At the r2SCAN + harmonic transition-state theory level, oxygen vacancy (V_O) close to the interface between amorphous Al$_2$O$_3$ and amorphous InGaZn$_4$O$_7$ (1.4 Å into the amorphous InGaZn4O7 from interface 2, total charge 0, reaction: the O vacancy + H2 → 2 H on its cations) (remark: one path at one site in one model; only H's modes are counted; no tunnelling; not checked against measurements) shows a kinetic isotope effect on the reverse rate, hydrogen over deuterium (at 125 °C) of 1.5 and a kinetic isotope effect on the reverse rate, hydrogen over deuterium (at 400 °C) of 1.4.
At the DD-RSH-CAM level, Ti on Zn's site in ZnTe (space group F-43m) (remark: spin-orbit coupling matters here, and is left out; less sure for a partly filled d or f shell; this method missed its lab check) shows a transition level above valence band (+1/0) of 0.69 eV and a transition level below conduction band (+1/0) of 2.12 eV.
According to HSE06 on r2SCAN geometries, an O atom (bonded to 2 In and 2 Zn at 1.97 to 2.18 Å) in non-crystalline In–Ga–Zn oxide with [In]:[Ga]:[Zn] = 5:1:3 (no defects, quench #2) (remark: such values missed their lab check; a learned potential made the glass) has a quadrupole coupling C_Q of ¹⁷O of 2.62 MHz.
According to DFT-HSE06, Mo on Ti's site in cubic SrTiO3 (space group Pm-3m) (with the pure elements as reservoirs) (remark: a hybrid suits this metal reservoir poorly; not checked against measurements) has a formation energy with Fermi level in mid gap of 2.30 eV, a most stable charge with Fermi level in mid gap of 2 e, a formation energy with Fermi level at valence band top (charge +2) of -1.03 eV, a formation energy with Fermi level at valence band top (charge +1) of 1.46 eV, a formation energy with Fermi level at valence band top (charge 0) of 4.18 eV and a formation energy with Fermi level at valence band top (charge -1) of 7.05 eV.
According to r2SCAN+rVV10, the reaction [C2H3O2]* + Hf(NMe2)4 → NMe2* + [C2H3O2]Hf(NMe2)3 (Hf(NMe2)4 = tetrakis(dimethylamido)hafnium) at a full inhibitor layer of acetic acid (bound by AcOH + OH* → C2H3O2* + H2O; 3.4 per nm²), less one molecule per cell, on amorphous SiO2 with 4.1 OH per nm² (1.45 nm² cell) (remark: not checked against measurements; an unconfirmed saddle; one patch of a glass that a learned potential made; the slab has a lower form) has a transition-state energy (relative to the separated reactants) of -0.61 eV and an activation barrier (from the adsorbed state) of 0.40 eV.
According to DFT-r2SCAN, F replacing C (FC) in 4H-SiC (polytype 4H, h site of the C sublattice, charge q = -1, relaxed geometry with off-site F) has a distance from F to Si (the nearest Si among the neighbors of F and of its starting site) of 1.64 Å, a stretching force constant between F and Si (the nearest Si among the neighbors of F and of its starting site) of 19.5 eV/Å², a distance from F to Si (the 2nd nearest Si among the neighbors of F and of its starting site) of 2.38 Å, a stretching force constant between F and Si (the 2nd nearest Si among the neighbors of F and of its starting site) of -0.9 eV/Å², a distance from F to Si (the 3rd nearest Si among the neighbors of F and of its starting site) of 2.44 Å and a stretching force constant between F and Si (the 3rd nearest Si among the neighbors of F and of its starting site) of 0.9 eV/Å².
At the DFT-r2SCAN level, an O atom (neighbours Ga at 1.84 Å (which has 4 O), Zn at 2.04 Å (5 O), In at 2.15 Å (6 O), In at 2.39 Å (5 O); 2.96 Å from the defect) at an O vacancy (charge +1; the missing O was bonded to 3 In; nearest metals In at 2.0 Å, In at 2.0 Å, In at 2.2 Å, Ga at 3.5 Å and Zn at 3.7 Å) in non-crystalline In–Ga–Zn oxide with [In]:[Ga]:[Zn] = 3:1:2 (remark: not checked against measurements; a learned potential made the glass; this form is never the stable one in HSE06) shows an isotropic ¹⁷O hyperfine coupling of -39.7 MHz, a principal ¹⁷O hyperfine value (smallest in size) of -31.7 MHz, a principal ¹⁷O hyperfine value (middle in size) of -31.8 MHz and a principal ¹⁷O hyperfine value (largest in size) of -55.5 MHz.
According to PBEsol ΔSCF on r2SCAN+rVV10 geometries, a surface Al atom (bonded to 6 Ni and 4 Al, and to O of the adsorbate; 0.1 Å above the adsorbate-free surface's top heavy atom; one of 2 alike) beside intact adsorbed HCOOH on NiAl(110) (clean surface) (at a coverage of 1.08/nm²) (remark: its lab check passed, but had no case like this) has a core-level Al 2p3/2 binding-energy shift (relative to the substrate's own line) of 0.23 eV.
At the HSE06 on r2SCAN geometries level, the metal atom (of those within 4 Å) whose 1s level changes most at an O vacancy (charge +2) in amorphous Ga-Zn oxide (Ga:Zn = 2:1) (remark: such values missed their lab check; a learned potential made the glass; some sites include a lasting rearrangement of the glass) shows a size of the quadrupole coupling C_Q of ⁶⁷Zn (mean over 4 sites where that is Zn) of 31.1 MHz, a size of the quadrupole coupling C_Q of ⁶⁷Zn (lowest of 4 sites where that is Zn) of 24.8 MHz, a size of the quadrupole coupling C_Q of ⁶⁷Zn (highest of 4 sites where that is Zn) of 47.3 MHz and a scatter (1σ) of the size of the quadrupole coupling C_Q of ⁶⁷Zn (over 4 sites where that is Zn) of 10.9 MHz.
At the PBEsol ΔSCF on r2SCAN+rVV10 geometries level, a C atom (bonded to 2 H and 2 C; one of 2 alike) of intact adsorbed BuOH on bare TiN(100) (coverage 0.86 per nm²) (remark: not checked against measurements; the hole is probably overscreened in this small cell) shows a core-level C 1s binding-energy shift (relative to C bonded to 2 H and 2 C in gaseous BuOH, 1.52 and 1.52 Å from its heavy neighbours, after adding the adsorbate-free surface's work function) of -1.21 eV.
At the r2SCAN ΔSCF on HSE06 geometries level, a C atom (bonded to 3 Si at 1.80 Å; 0.0 Å from the defect's centre; 0.7 Å into the 4H-SiC from the interface at the C face (000-1) of 4H-SiC) at a C dangling bond (backed by three Si) (charge -1; 0.7 Å into the 4H-SiC from the interface at the C face (000-1) of 4H-SiC) in a stack of SiO$_2$/4H-SiC stack with (0001) and (000-1) interfaces (model 3) (remark: atoms' shifts narrowly missed their lab check; one small model of the interface) shows a core-level C 1s binding-energy shift (relative to the same atom without the defect) of -2.43 eV.
At the HSE06-D3//r2SCAN+rVV10 level, HfCl$_4$ on Si(110) terminated by one H atom per surface Si atom (molecularly adsorbed at 0.80 per nm²) (remark: not checked against measurements) shows an adsorption energy (negative if bound) of -0.53 eV.
At the a collision-limit estimate on ωB97M-V//PBE0-D3(BJ) level, the gas-phase reaction Zr(NMe2)3(OEt) → Zr(NMe2)2(OEt) + NMe2 (remark: not checked against measurements) shows a log10 of an upper bound on the high-pressure rate constant in s⁻¹ (200 °C) of -21.0, a log10 of an upper bound on the high-pressure rate constant in s⁻¹ (300 °C) of -14.0 and a log10 of an upper bound on the high-pressure rate constant in s⁻¹ (400 °C) of -9.0.
At the rev-vdW-DF2 level, SiHOC(CH3)(CHC(CH3)(O)) adsorbed on Ir(211) shows a Si-H bond length within the adsorbate of 1.49 Å.
According to DLPNO-CCSD(T)/CBS//B3LYP-D4 plus ωB97M-V/SMD solvation, Si-Ge bond breaking by HF(aq) in SiGe modeled as a SiH$_2$F-GeH$_3$ cluster (3 additional explicit water molecules, 1 M etchant, associative mechanism) (remark: this method missed its lab check) has a Gibbs energy of the product complex relative to the separated reactants (25 °C) of -73.4 kJ/mol.
At the one-shot HSE06 on r2SCAN+rVV10 orbitals and geometries level, a slab model of the orthorhombic Pbcn Hf$_{0.5}$Zr$_{0.5}$O$_2$ (010) surface (free-standing, 6 cation layers) (indices based on a 4.9 × 5.7 × 5.2 Å unit cell, layered Hf/Zr ordering, 2 adsorbed H$_2$O per face, 26 Å² surface cell) (remark: not checked against measurements; it may have no barrier to the lower form; sensitive to the arrangement of H; only metastable; the k-mesh can miss a band edge) shows an electron affinity (from the bulk band edge, face with the higher vacuum level) of 1.20 eV and an electron affinity (from the bulk band edge, face with the lower vacuum level) of 0.62 eV.
At the r2SCAN+rVV10 level, Ga-doped rutile TiO$_2$ with 2 Ga replacing Ti and 1 O vacancy per 8 formula units ((110) film, biaxial strain ε = +2%, minimum-energy configuration among those sampled, P1) (remark: not checked against measurements; for one orientation of the dopants) shows a share of O in the valence band edge of 0.99, a share of Ti in the conduction band edge of 0.90 and a share of O in the conduction band edge of 0.06.
At the RPBE on r2SCAN+rVV10 geometries level, an isolated Zr atom on suspended single-layer h-BN with a V_B defect whose 3 nearest-neighbour atoms are replaced by O (remark: not checked against measurements; a trap on the path costs more to leave; the highest hop lies on one face, not in the crossing; assumes that the spin changes freely) shows a barrier to pass through the sheet from where it lands of 0.68 eV.
At the DFT-r2SCAN level, an As dangling bond (backed by one Al, one Ga and one In) with added OH near the interface of Al2O3 on As-terminated In0.5Ga0.5As(001) (0.8 Å into the In0.5Ga0.5As from interface 2, the lower As-terminated (001) face of In0.5Ga0.5As against Al2O3) (remark: one site in one model; the defect moves or rebonds away from this site; the site was built around H, so may be tight; a lower structure may be missing; the passivant doesn't stay bonded at the defect; not checked against measurements) shows a binding energy (positive if bound) relative to a free OH radical (Fermi level at the VBM of In0.5Ga0.5As) of 3.31 eV and a binding energy (positive if bound) relative to a free OH radical (Fermi level at mid-gap of In0.5Ga0.5As) of 3.51 eV.
At the optB88-vdW//r2SCAN+rVV10 level, the reaction [C4H10O3P]H* + Ru(EtCp)(dmpd) → [C4H10O3P]Ru(EtCp)* + Hdmpd (Ru(EtCp)(dmpd) = (2,4-dimethylpentadienyl)(ethylcyclopentadienyl)ruthenium) at a full inhibitor layer of butylphosphonic acid (bound by BuPO3H2 → PC4H10O3* + ½ H2; 5.7 per nm²) on bare Ru(0001) (1.57 nm² cell) (remark: not checked against measurements; from a constrained structure, not a true saddle; the reference layer relaxed to a lower form) shows a transition-state energy (relative to the separated reactants) of 6.49 eV and an activation barrier (from the adsorbed state) of 7.27 eV.
According to scalar-relativistic r2SCAN, the isolated neutral Sc–Mo diatomic system (lowest electronic state found, positive when Mo carries the partial positive charge) has a dipole moment (0.6 Å apart) of -2.14 D, a dipole moment (0.7 Å apart) of -1.83 D, a dipole moment (0.8 Å apart) of -1.11 D, a dipole moment (0.9 Å apart) of 0.83 D, a dipole moment (1 Å apart) of 1.04 D and a dipole moment (1.1 Å apart) of 0.91 D.
According to harmonic transition-state theory on rev-vdW-DF2, the step in which adsorbed WO$_2$Cl$_2$ and adsorbed B react to give adsorbed WO$_2$Cl and adsorbed BCl on W(110) (remark: this method missed its lab check on barriers) has a log10 of the backward rate constant in s⁻¹ (300 °C, per site at unit coverages) of 6.5.
According to ωB97X-D3(BJ), gaseous disilazane has a zero-point energy of 1.819 eV.
At the r2SCAN+rVV10//rev-vdW-DF2 level, H2O adsorbed on Si-terminated Mo5Si3(110) (remark: the same calculation in rev-vdW-DF2 missed its lab check) shows an adsorption energy (negative if bound) of -0.55 eV.
At the rev-vdW-DF2 level, Al(dmap)(CH3)2 adsorbed on Ni(111) (dmap: 1-dimethylamino-2-propoxide) (remark: this method missed its lab check on binding energies) shows a harmonic free energy of adsorption at 10 Pa (200 °C) of 0.17 eV, a harmonic free energy of adsorption at 10 Pa (300 °C) of 0.45 eV and a harmonic free energy of adsorption at 10 Pa (400 °C) of 0.73 eV.
According to TASK, interstitial H near the interface of amorphous SiO2 on amorphous InGaZnO4 (1.9 Å into the amorphous InGaZnO4 from interface 2, bonded to 1 O at charge +1, bonded to 1 Zn at charge -1) (remark: one site in one model; the H stays a proton, with its electrons on the stack's own atoms; the same calculation in HSE06 missed its lab check) has an effective correlation energy U (charge 0) of -1.81 eV.
At the r2SCAN + a Boltzmann size-effect model level, bcc Mo ((001)-oriented single crystal, current in the (001) plane at 90° to [100], completely diffuse boundary scattering at the surfaces) shows a thin-film resistivity at 295 K (5 nm thick) of 12.2 μΩ cm, a thin-film resistivity at 295 K (10 nm thick) of 8.94 μΩ cm and a thin-film resistivity at 295 K (20 nm thick) of 7.09 μΩ cm.
According to rev-vdW-DF2//r2SCAN+rVV10, the reaction RuO4 → RuO4* (between the inhibitors) at a full inhibitor layer of butylphosphonic acid (bound by BuPO3H2 → PC4H10O3* + ½ H2; 5.4 per nm²), less one molecule per cell, on bare Cu(111) surface (1.48 nm² supercell) (remark: not checked against measurements; the adsorbed precursor is ionized, so this holds only at about one per cell; the inhibitors move aside, over an unknown barrier; the reference layer relaxed to a lower form; the top may be a constrained point on the way into the layer) has an activation barrier (from the adsorbed state) of 0.86 eV.
According to DFT-PBEsol, Hf replacing Mo (HfMo) in tetragonal MoSi$_2$ (remark: not checked against measurements) has a lowest principal value of the elastic dipole (positive if it expands the crystal) of 6.9 eV, a middle principal value of the elastic dipole (positive if it expands the crystal) of 6.9 eV and a highest principal value of the elastic dipole (positive if it expands the crystal) of 14.2 eV.
At the harmonic transition-state theory on optB88-vdW//rev-vdW-DF2 level, SiI$_4$_ads → SiI$_3$_ads + I_ads on silicon-terminated NiSi$_2$(111) (remark: the same calculation in rev-vdW-DF2 missed its lab check on barriers) shows a log10 of the backward rate constant in s⁻¹ (300 °C, per site at unit coverages) of 2.4 and a log10 of the reaction probability per collision from the gas (300 °C) of 0.0.
At the B2GP-PLYP-D3(BJ)//ωB97X-D3(BJ) level, the gas-phase ion-pair formation e⁻ + Ru(cod)(CO)2 → Ru(CO)2⁻ + cod⁺ + e⁻ (cod: 1,5-cyclooctadiene) (remark: not checked against measurements) shows a thermochemical threshold energy at 0 K of 10.13 eV.
According to RPBE + dilute-defect thermodynamics, an Al self-interstitial (Al$_{\mathrm{i}}$) in Al$_2$La (space group Fd$\bar{3}$m) (most favourable hollow-site position identified, excluding dumbbell configurations) (remark: not checked against measurements) has an effective (Arrhenius) formation energy at 300 °C (stoichiometric crystal) of 2.84 eV, an effective (Arrhenius) formation energy at 300 °C (0.2 at.% excess Al) of 2.32 eV and an effective (Arrhenius) formation energy at 300 °C (0.2 at.% excess La) of 3.42 eV.